ZnS2O7 [P-1] / r2SCAN meta-GGA / average electron effective mass: 0.57 m0
silver scandium aluminum oxide (Ag2ScAlO4) [P-3m1] / r2SCAN meta-GGA / average electron effective mass: 0.53 m0
Y2GeMoO8 [I-4] / r2SCAN meta-GGA / average electron effective mass: 3.70 m0
mercury tin chloride (Hg2SnCl2) [R-3m] / r2SCAN+rVV10 / average electron effective mass: 0.36 m0
Na2ZnSi2O6 [Fdd2] / r2SCAN meta-GGA / average electron effective mass: 0.48 m0
cesium copper thorium telluride (Cs2Cu2ThTe4) [C2/m] / r2SCAN+rVV10 / average electron effective mass: 0.59 m0
BaC2O2N2 [R-3c] / r2SCAN meta-GGA / average electron effective mass: 3.20 m0
NH4SbO2 [P2_1/c] / r2SCAN+rVV10 / average electron effective mass: 0.66 m0
cesium bismuth fluoride (Cs3Bi2F9) [P321] / r2SCAN meta-GGA / average electron effective mass: 3.90 m0
lithium cobalt aluminum oxide (Li4CoAlO6) [C2] / r2SCAN+U / average electron effective mass: 8.80 m0
CaCrTeO6 [P-31c] / r2SCAN meta-GGA / average electron effective mass: 39.00 m0
Ba2TaO3N [Cmcm] / r2SCAN meta-GGA / average electron effective mass: 0.33 m0
lead tin sulfide (Pb2Sn3S8) [C2/m] / r2SCAN+rVV10 / average electron effective mass: 0.67 m0
cobalt scandium oxide (CoSc2O4) [Fd-3m] / r2SCAN+U / average electron effective mass: 5.60 m0
VOF2 [Cc] / r2SCAN+U / average electron effective mass: 3.70 m0
bismuth cobalt sulfide (BiCoS) [P2_13] / r2SCAN meta-GGA / average electron effective mass: 2.60 m0